First-principles data

Within r2SCAN+rVV10 with HSE06 band edges, monolayer MoSSe (S side down) on Cr(110) (remark: the sheet didn't stay whole; this method failed a lab check: a barrier's change between two contacts, against spectra) is found to have an electron injection barrier of 0.740 eV and a hole injection barrier of 1.21 eV.
Within r2SCAN with HSE06 band edges, Ti5Si3 on Ge(110) is found to have an electron injection barrier of 0.628 eV and a hole injection barrier of 0.0246 eV.
Fm-3m Cu(100) on Fm-3m SrTe(100) was studied in r2SCAN+rVV10, where its closest atomic contact across the interface equals 2.67 Å and its interfacial dipole energy equals 1.58 eV.
Within r2SCAN+rVV10, the cubic Nb(110)/tetragonal BaTiO₃(110) interface (remark: this method failed a lab check: work of separation) is found to have a work per unit area to separate the interface into two free surfaces of 2.12 J/m2.
Within r2SCAN+rVV10 with HSE06 band edges, cubic Au(110)/hexagonal MnTe(0001) (remark: this method failed a lab check: a barrier's change between two metals on one substrate) is found to have an electron injection barrier of 0.942 eV and a hole injection barrier of 0.123 eV.
Within r2SCAN+rVV10, the orthorhombic CaNb₂O₄(100)/orthorhombic SrZrO₃(010) interface is found to have a work per unit area to separate the interface into two free surfaces of 1.04 J/m2, a closest atomic contact across the interface of 2.11 Å and an interfacial dipole energy of 1.07 eV.
Within r2SCAN+rVV10, the trigonal La₂O₃(0001)/rhombohedral SrCN₂(112̄0) interface is found to have a work per unit area to separate the interface into two free surfaces of 0.751 J/m2, a closest atomic contact across the interface of 2.41 Å and an interfacial dipole energy of 1.42 eV.
Within r2SCAN+rVV10, the cubic Ir(110)/monoclinic Sc₂Si₂O₇(110) interface (remark: this method failed a lab check: work of separation) is found to have a work per unit area to separate the interface into two free surfaces of 1.43 J/m2.